Simulation summary

crystal & symmetry & system & functional & formation energy [eV per atom] \\
\hline
LiFe7Co16Sn7P & I4mm & - & DFT (r2SCAN) & -0.08 \\
Na2Ba3HgAs2S2 & P-3m1 & - & DFT (r2SCAN) & -1.40 \\
TmAlO3 & Pnma & - & DFT (r2SCAN) & -3.70 \\
La2SiC & P2_1/m & - & DFT (r2SCAN) & -0.42 \\
Sr12PdSn5O24 & P-1 & - & r²SCANh & -2.54 \\
SrHfAsN & P4/nmm & - & DFT (r2SCAN) & -1.56 \\
Pb26NiS27 & R3m & - & r²SCANh & -0.64 \\
ZrTi2Ta2MoO14 & P2_1/m & - & r²SCAN+rVV10 & -3.06 \\
Mn4Sn3 & Pnma & - & DFT (r2SCAN) & -0.05 \\
Be4ZrN4 & I422 & - & DFT (r2SCAN) & -0.96 \\
Ta2TeSe2 & P21/m & - & DFT (r2SCAN) & -0.71 \\
ordered SnSe0.75S0.25 & R3m & - & hybrid DFT (HSE06) & -0.39 \\
SrCa15SmCu31O64 & P1 & - & r²SCAN+U & -1.52 \\
La3RuPt2In3 & P-62m & - & DFT (LDA) & -0.78 \\
LuTiO3 perovskite & - & - & DFT (r2SCAN) & -3.49 \\
MoOsB2 & Imm2 & - & DFT-PBEsol & -0.25 \\
AcSnGe & Cmcm & - & DFT (r2SCAN) & -0.67 \\
Ca9As2S6 & P-31m & - & DFT (r2SCAN) & -2.08 \\
RbFeO3 & Pnma & - & r²SCAN+U & -1.22 \\
NaHf8Cu4Si8As4Te2Se2Cl & P4/nmm & - & r²SCAN+rVV10 & -0.85 \\
LiAg5Br6 & P3m1 & - & r²SCAN+D4 & -0.59 \\
ScFeSi & Pnma & ISPIN = 1 & DFT (r2SCAN) & -0.52 \\
MnRhZnSn & I-4m2 & - & DFT (r2SCAN) & -0.21 \\
Y7Ni4Sb3Te6 & P31m & - & r²SCAN+rVV10 & -1.26 \\